DFT results

Formula; Space group; Case; Method; Remark; Hf-177 isotropic HFCC [MHz]; ¹⁷⁷Hf anisotropic hyperfine parameter b (A∥ = a + 2b) [MHz]
monoclinic hafnia; P21/c, monoclinic; nearest-neighbor Ba_Hf–V_O pair, charge -3, spin 1/2, on the O site with 3 Hf at a mean 2.08 Å, about C1 symmetry, nucleus: Hf with 6 O at 2.15 to 2.41 Å, with the most spin; HSE06; "hardly checked against measurements for such a metal; the orbital term is left out, and may be large; the isotropic part lacks core polarization"; 137; -9.54
zircon-type hafnium orthosilicate; -; nearest-neighbor Si_Hf–Si_Hf pair, charge +1, spin 1/2, about C1 symmetry, nucleus: Hf with 8 O at 2.11 to 2.28 Å, 4.55 Å from the atom with the most spin; HSE06; the isotropic part lacks core polarization; -1.27; 0.05
HfZrO4 (HZO); Pc, monoclinic; nearest-neighbor Mg_Hf–N_O pair, polar orthorhombic phase, Hf and Zr in alternate (001) planes, charge +2, spin 1/2, on the O site with 2 Hf and 1 Zr at a mean 2.11 Å, about C1 symmetry, nucleus: Hf with 6 O at 2.06 to 2.24 Å and 1 N at 2.31 Å, 2.31 Å from the atom with the most spin; r2SCAN on HSE06 geometries; the isotropic part lacks core polarization; -10.7; 0.87